Calculated properties

amorphous Ta2O5 with 4.7 OH per nm², reaction OH* + BuSH → SBu* + H2O (BuSH = butanethiol), 1.27 nm² cell by ωB97M-V//r²SCAN+rVV10 (remark: r2SCAN+rVV10 missed its lab check on barriers; a lower path may exist; one patch of a glass that a learned potential made; the slab has a lower form) => transition-state energy relative to the adsorbed state 1.31 eV, transition-state energy relative to the separated reactants 0.00 eV
the gas-phase reaction Zn(NEt2)2 → Zn(NHEt)(NEt2) + C2H4 by ωB97M-V//PBE0-D3(BJ) (remark: not checked against measurements) => molar enthalpy of reaction, Δ_rH_m, at 298 K 82.9 kJ mol⁻¹, reaction Gibbs energy, Δ_rG, at T = 298 K and p = 1 bar 30 kJ mol⁻¹, reaction Gibbs energy, Δ_rG, at T = 500 K and p = 1 bar -8 kJ mol⁻¹, reaction Gibbs energy, Δ_rG, at T = 700 K and p = 1 bar -45 kJ mol⁻¹